First-principles data

Crystal & Symmetry & System & Method & Result \\
\hline
PtAgCu8Al2 & P1 & Li substituting for Ag, 1 in 4 & HSE & substitutional energy -0.56 eV \\
ordered Hf$_{0.5}$Ti$_{1.5}$Ru & Amm2 & - & GGA-PBEsol & density of electronic states g(E) within roughly 0.4 eV on either side of the Fermi level 0.978 states/eV per atom; formation energy referenced to the I4/mmm phases of Hf$_2$Ru and Ti$_2$Ru 21.65 meV atom⁻¹ \\